Sn3SSe2Te3 [P3m1] by r²SCAN+rVV10 (remark: doubtful: it relaxed to a cell whose proportions differ from the given one's by over 8%) → heat of formation -0.3 eV/atom
ordered Hf$_{0.5}$Ti$_{0.5}$Si$_{2}$C$_{3}$ [Cm] by r2SCAN meta-GGA → cell volume per atom 12 Å^3/atom
Lu$_{4}$SnC$_{2}$Sb [P$\bar{6}$m2], using the Sc$_{4}$SnC$_{2}$Sb cell parameters by BEEF-vdW → DOS near E$_{F}$ (about ±0.2 eV) 0.316 states/eV per atom
ordered Sn$_{0.5}$Ge$_{0.5}$ [P6$_{3}$mc], +1% [0001] uniaxial strain, lateral dimensions fixed by HSEsol → calculated bandgap energy 0.0 eV
KNaTe [P-62m] by DFT (PBEsol) → calculated bandgap energy 1.7 eV
Au$_{2}$TiF$_{6}$ [P$\bar{3}$1m] by r2SCAN meta-GGA (remark: without LO-TO splitting) → highest phonon wavenumber at q = 0 (without LO–TO splitting) 599 cm^-1
CdSiPAs [I212121] by B3PW91 → calculated bandgap energy 2.3 eV
Ga$_{2}$NAs [P3m1], -0.5% equibiaxial strain in (0001) by HISS → cell volume per atom 16 Å^3/atom
Y$_{2}$Ru$_{2}$Zn [Immm], strained +3.6% in shear between [010] and [100] by DFT (PBEsol) → lowest q = 0 optical phonon frequency ν$_{opt}$ (minus sign if imaginary) 111.3 cm^-1
Ba$_{2}$Al$_{3}$Ge [P$\bar{6}$m2] by DFT (PBEsol) → bulk modulus K 42 GPa
ordered BaScAgSe$_{0.5}$S$_{2.5}$ [Cm] by DFT (PBEsol) → polycrystalline transverse sound velocity 2.445 km s⁻¹, elastic Debye temperature θ$_{D}$ 287.7 K
CdAs$_{2}$ [I4$_{1}$22], 1.5 GPa by PET-OMAD-S (machine-learned potential) (remark: without LO-TO splitting) → highest phonon wavenumber at q = 0 (without LO–TO splitting) 251 cm^-1
hexagonal close-packed Re by DFT (PBEsol) → DOS near E$_{F}$ (about ±0.4 eV) 0.849 states/eV per atom, shear modulus (VRH average) 183.9 GPa, Young's modulus E in the Hill approximation 478.6 GPa, elastic constant C$_{11}$ 654.0 GPa, elastic constant C$_{12}$ 309.3 GPa, elastic constant C$_{13}$ 243.0 GPa; vs lab value: shear modulus = 181 GPa (hcp), Young's modulus = 462 GPa (hcp), C11 = 618.2 GPa (hexagonal, single crystal, 298 K), C12 = 274.91 GPa (hcp, single crystal, 298 K, adiabatic), C13 = 195.9 GPa (hexagonal, single crystal, 293 K, ultrasonic)
Pt3TeSe5 [P3m1] by BEEF-vdW → DOS near E$_{F}$ (about ±0.2 eV) 0.254 states/eV per atom
RuNi$_{2}$Cu [P$\bar{6}$m2] by DFT-LDA → calculated bandgap energy 0.0 eV
Na$_{2}$InLaIBr$_{5}$ [P1] by mBEEF (remark: doubtful) → direction-averaged hole mass m$_{h}$ (harmonic mean) 2.771 m0